First-principles data

According to r2SCAN, substitutional Lu on the vanadium site (Lu_V) in CsCl-type RuV (with 12.5% lutetium) has a density of states within about 0.4 eV of the Fermi level of 0.904 states/eV per atom.

At the HSE03 level, a neutral Ni monovacancy (V_Ni) in Ni2CoTi2Si10 [#166] (cell size N_atoms = 45) shows a density of states within about 0.4 eV of the Fermi level of 0.254 states/eV per atom.